perovskite SrTiO3 with 1 Hf for Ti in 4 formula units, (001) film clamped to the lattice of SrMoO3, space group P1, pseudocubic axes a ≤ b by r2SCAN+rVV10 (remark: not checked against measurements; for one orientation of the dopants; the cell is polar, so this may be a frozen ferroelectric's response; omits the quantum motion that keeps real SrTiO3 non-polar; includes local shifts around the defects) => ionic polarization P_ion (nominal charges) 13.8 μC/cm²
8-formula-unit anatase TiO2 supercell with 3 Te substituted for Ti, one SQS supercell relaxed to zero stress, P1 symmetry, parent anatase axes, a ≤ b by LDA (remark: not checked against measurements; the anatase cell is partly reconstructed; the cell is polar, so this may be a frozen ferroelectric's response; includes local shifts around the defects) => ionic polarization P_ion (nominal charges) 12.3 μC/cm²
perovskite SrTiO3 with 1 C for Ti in 8 formula units, stress-free, space group P1, pseudocubic axes a ≤ b ≤ c by LDA (remark: not checked against measurements; the cell is polar, so this may be a frozen ferroelectric's response; omits the quantum motion that keeps real SrTiO3 non-polar; includes local shifts around the defects) => ionic polarization P_ion (nominal charges) 31.6 μC/cm²
zinc-doped anatase TiO2 (8 f.u. cell, 1 Ti → Zn, 1 additional Zn inserted interstitially), energetically preferred among sampled configurations, mechanically free, P1 structure, axes a ≤ b of the anatase parent cell by r2SCAN+rVV10 (remark: not checked against measurements; the cell is polar, so this may be a frozen ferroelectric's response; includes local shifts around the defects) => ionic polarization P_ion (nominal charges) 9.2 μC/cm²
rutile TiO2 with 2 N for O and 1 O vacancy in 16 formula units, lowest arrangement found, stress-free, space group Cm, the ideal rutile cell's axes a ≤ b by r2SCAN+rVV10 (remark: not checked against measurements; the cell is polar, so this may be a frozen ferroelectric's response; undoped rutile TiO2 comes out much too soft; includes local shifts around the defects) => ionic polarization P_ion (nominal charges) 9.8 μC/cm²
Ba-alloyed SrTiO3 perovskite with 4 Ba on the Sr sublattice per 8 formula units, one quasi-random cell, (110) film at +2% biaxial strain, space group Cc, pseudocubic axes a ≤ b by LDA (remark: not checked against measurements; for one orientation of the dopants; the cell is polar, so this may be a frozen ferroelectric's response; omits the quantum motion that keeps real SrTiO3 non-polar; includes local shifts around the defects) => ionic polarization P_ion (nominal charges) 22.3 μC/cm²
TiO2 in the rutile structure with Zr occupying 1 of the Ti sites in 16 formula units, stress-free, space group Fmm2, the ideal rutile cell's axes a ≤ b by PBEsol (remark: not checked against measurements; functionals disagree on whether it's polar; the cell is polar, so this may be a frozen ferroelectric's response; undoped rutile TiO2 comes out much too soft; includes local shifts around the defects) => ionic polarization P_ion (nominal charges) 9.2 μC/cm²
perovskite SrTiO3 with 1 substitutional W_Ti and 1 V_Sr in 4 formula units, minimum-energy configuration among those sampled, fully optimized, P1 symmetry, a ≤ b ≤ c in pseudocubic notation by PBEsol (remark: not checked against measurements; the cell is polar, so this may be a frozen ferroelectric's response; omits the quantum motion that keeps real SrTiO3 non-polar; includes local shifts around the defects) => ionic polarization P_ion (nominal charges) 18.4 μC/cm²
anatase TiO2:B,F (1 B replacing Ti, 1 F replacing O, 8-formula-unit cell), energetically preferred among sampled configurations, mechanically free, P1 structure, axes a ≤ b of the anatase parent cell by LDA (remark: not checked against measurements; the cell is polar, so this may be a frozen ferroelectric's response; includes local shifts around the defects) => ionic polarization P_ion (nominal charges) 22.6 μC/cm²
perovskite SrTiO3 with 2 Y substituting for Sr and 1 Sr vacancy per 8 formula units, lowest arrangement found, stress-free, space group Pmm2, pseudocubic axes a ≤ b ≤ c by r2SCAN+rVV10 (remark: not checked against measurements; the cell is polar, so this may be a frozen ferroelectric's response; omits the quantum motion that keeps real SrTiO3 non-polar; includes local shifts around the defects) => ionic polarization P_ion (nominal charges) 40.3 μC/cm²
rutile TiO2 with 1 Mg_Ti and 1 V_O per 8-f.u. cell, lowest-energy configuration found, (101) film coherently strained to IrO2, space group P1, ideal rutile axes by PBEsol (remark: not checked against measurements; for one orientation of the dopants; the cell is polar, so this may be a frozen ferroelectric's response; undoped rutile TiO2 comes out much too soft; includes local shifts around the defects) => ionic polarization P_ion (nominal charges) 15.7 μC/cm²
perovskite SrTiO3 with 1 Ge for Ti in 8 formula units, stress-free, space group R3, pseudocubic axes a ≤ b ≤ c by PBEsol (remark: not checked against measurements; functionals disagree on whether it's polar; the cell is polar, so this may be a frozen ferroelectric's response; its symmetry isn't settled; omits the quantum motion that keeps real SrTiO3 non-polar; includes local shifts around the defects) => ionic polarization P_ion (nominal charges) 2.7 μC/cm²